Calculated properties

At the HSE06 hybrid DFT level, the (010) surface of Sc6SbSe5 (space group C2/m, No. 12) (11.6 Å thin film) shows a theoretical band-gap energy of 0.0 eV.

At the r2SCAN meta-GGA level, Cu3InO2 (space group Cmce, No. 64) shows a theoretical band-gap energy of 0.0 eV.

According to HSE12s, AlZr2HfC (space group Cmc21, No. 36) has a theoretical band-gap energy of 0.0 eV.

At the DFT (PBEsol) level, Bi2AuTe (space group R-3m, No. 166) (remark: doubtful: it relaxed to a cell whose proportions differ from the given one's by over 8%) shows a theoretical band-gap energy of 0.0 eV.

At the HISS+SOC level, the (100) surface of SnGaAu2La (space group P4/nmm, No. 129) (4.5 Å thin film) shows a theoretical band-gap energy of 0.0 eV.

At the r2SCAN+D3(BJ) level, a sheet of Zr2TiSnTe8 (space group P2/m) (2 layers) shows a theoretical band-gap energy of 0.0 eV.

According to DFT (PBEsol), Sr2Cu3S5 (space group Immm) has a theoretical band-gap energy of 0.0 eV.

At the DFT (PBEsol) level, the (110) surface of Nb2Mg2O7 (space group C2/m, No. 12) (5.2 Å thin film) shows a theoretical band-gap energy of 3.6 eV.

At the HSE06 hybrid DFT level, AlWNbTi (space group P4mm, No. 99) shows a theoretical band-gap energy of 0.0 eV.

According to PBEsol+DMFT, NiMnP (space group P4/nmm, No. 129) has a theoretical band-gap energy of 0.0 eV.

According to WC, Al4Ni2Co (space group C2/m, No. 12) has a theoretical band-gap energy of 0.0 eV.

According to PBEsol+D3, Ag2ZnSnS4 (space group Pmc21) has a theoretical band-gap energy of 0.2 eV.